Pd2Pt (space group P-3m1), +3% biaxial strain in the (0001) plane, other dimensions held | EAM (force field) | lowest optical phonon at the zone centre (negative if imaginary): 56.38 cm⁻¹